Simulation summary

Calculations on Al6As5Sb (P-4m2) with r²SCAN+D3(BJ)-ATM (remark: doubtful) yield a hole mass (harmonic mean over directions) of 0.303 m_e.
Calculations on Mg4Se7O (R3) with r2SCAN yield a hole mass (harmonic mean over directions) of 0.760 m_e, a shear modulus (Hill average) of 24.56 GPa, a Young's modulus (Hill average) of 64.10 GPa, a highest zone-centre vibration of the computed cell of 496.1 cm⁻¹, an energy of mixing from MgO2 and MgSe2 in the Pa-3 structure of 53.73 meV/atom and a Poisson's ratio (Hill average) of 0.305.
Calculations on Na4Br3F (Pm-3m) with SCAN+rVV10 yield a hole mass (harmonic mean over directions) of 1.272 m_e.
Calculations on HfZr2SiO8 (I-42m) with MS0 yield a hole mass (harmonic mean over directions) of 2.102 m_e and an energy of mixing from Zr3SiO8 and Hf3SiO8 in the I-42m structure of 1.991 meV/atom.
With r2SCAN, we obtain for Sc4GaB3O12 (P-1) (remark: doubtful) a hole mass (harmonic mean over directions) of 2.399 m_e.
With LAK, we obtain for LaBiAl2O6 (Imm2) (remark: doubtful) a hole mass (harmonic mean over directions) of 1.483 m_e.
Calculations on La4O2Te3S (Cm) with r²SCAN+D3(BJ) yield a hole mass (harmonic mean over directions) of 0.484 m_e.
With r²SCAN+D3(BJ)-ATM, we obtain for SrCaHf3O8 (Cm) (remark: doubtful) a hole mass (harmonic mean over directions) of 2.523 m_e.
Calculations on In3Al2P4Sb (Imm2) with r²SCAN+D3(BJ) yield a hole mass (harmonic mean over directions) of 0.358 m_e.
Calculations on Rb2ZnSnTe4 (I-42m) with LDA yield a hole mass (harmonic mean over directions) of 0.627 m_e, a shear modulus (Hill average) of 12.88 GPa, a Young's modulus (Hill average) of 32.55 GPa, an elastic constant C11 of 38.38 GPa and an elastic constant C12 of 15.22 GPa.
With optB86b-vdW, we obtain for PtZnSi4N4 (P42/mcm) a hole mass (harmonic mean over directions) of 1.903 m_e.
Calculations on Zn2Sb2O7 (C2/c) with PBEsol yield a hole mass (harmonic mean over directions) of 3.067 m_e, a shear modulus (Hill average) of 22.02 GPa, a Young's modulus (Hill average) of 58.79 GPa, a Poisson's ratio (Hill average) of 0.335 and a longitudinal speed of sound in a polycrystal of 4.155 km/s.
With LDA, we obtain for ScY2Ga2N5 (R3m) (remark: doubtful) a hole mass (harmonic mean over directions) of 4.704 m_e.
With r2SCAN, we obtain for Rb2HfCl2I4 (C2/m) a hole mass (harmonic mean over directions) of 1.308 m_e.
Calculations on BaSeWO6 (P3) with LDA (remark: doubtful) yield a hole mass (harmonic mean over directions) of 3.666 m_e.
Calculations on Ba4SnGeSeS7 (P1) with r²SCAN+D3(BJ)-ATM (remark: doubtful) yield a hole mass (harmonic mean over directions) of 0.618 m_e.
With PBEsol, we obtain for AlInTeS5 (P1) (remark: doubtful) a hole mass (harmonic mean over directions) of 1.641 m_e.
Calculations on As2OS2 (P1) with HSE06+D3(BJ) yield a hole mass (harmonic mean over directions) of 0.436 m_e, a shear modulus (Hill average) of 15.63 GPa, a Young's modulus (Hill average) of 37.52 GPa and a Poisson's ratio (Hill average) of 0.201.
Calculations on K4SiGeSb4 (I222) with LDA (remark: doubtful: the gap is so narrow that the bands may be inverted) yield a hole mass (harmonic mean over directions) of 0.398 m_e.
With HLE17, we obtain for SrZnO2 (R-3m) a hole mass (harmonic mean over directions) of 1.728 m_e.
With PBEsol+D3, we obtain for BaZn2O3 (Immm) a hole mass (harmonic mean over directions) of 0.890 m_e.
With PBEsol, we obtain for KNaLiAsS4 (I-4) a hole mass (harmonic mean over directions) of 1.680 m_e, a highest zone-centre vibration of the computed cell of 400.9 cm⁻¹, an energy of mixing from KNa2AsS4 and KLi2AsS4 in the I-42m structure of -10.49 meV/atom, a shear modulus (Hill average) of 12.29 GPa, a Young's modulus (Hill average) of 31.89 GPa and a Poisson's ratio (Hill average) of 0.297.
With PBEsol, we obtain for MgBeGe2As4 (I-4) a hole mass (harmonic mean over directions) of 0.159 m_e, a shear modulus (Hill average) of 34.60 GPa, a Young's modulus (Hill average) of 88.15 GPa, an elastic constant C11 of 95.00 GPa, an elastic constant C12 of 48.88 GPa and an elastic constant C13 of 49.04 GPa.
With PBEsol, we obtain for In2Al4P5Sb (P3m1) (remark: doubtful: the gap is so narrow that the bands may be inverted) a hole mass (harmonic mean over directions) of 0.270 m_e.